{"formula": "Na2ScSbSe4", "sg": "P2/m", "xc": "DFT-r2SCAN", "elastic Debye temperature [K]": 285.6}
{"formula": "Co2 Cu2 Mo1 Zr3", "sg": "No. 99", "xc": "DFT (LDA)", "remark": "doubtful: it includes the strain energy of another functional's geometry", "formation energy [eV/atom]": -0.04}